First-principles data

With r2SCAN+rVV10, we obtain for cobalt at an interstitial site in monoclinic As2Se3 [P2_1/c, No. 14] (remark: this charge state isn't settled) a distance from the Co atom to its nearest neighbour, Se (charge +2) of 2.43 Å.
With r²SCAN, we obtain for cobalt at an interstitial site in MgZn3Se4 [P-43m, No. 215] (an ordered alloy) a distance from the Co atom to its nearest neighbour, Se (charge +2) of 2.46 Å, a distance from the Co atom to its nearest neighbour, Zn (charge +1) of 2.59 Å and a distance from the Co atom to its nearest neighbour, Se (charge 0) of 2.33 Å.